Calculations on the etch step (*O)SiF3 + HF(g) + NH3(g) → *OH + NH3(g) + SiF4(g) (HF breaking the last Si-O back bond, with NH3 as the proton's relay; once the site has reacted with 2 HF) on amorphous SiO2 with a free OH density of 1.4 nm⁻² (at the Si that starts bonded to F at 1.56, F at 1.57, F at 1.58 and O at 1.59 Å, whose 1.59 Å bond breaks, 1.45 nm² cell) with r²SCAN+rVV10 (remark: one patch of a glass that a learned potential made; one site of one small amorphous model; the saddle covers only a later part of the step; the surface is metastable, as it has a lower form; so low a frequency is only rough) yield a lower bound on the imaginary frequency of the transition state of 38 cm⁻¹.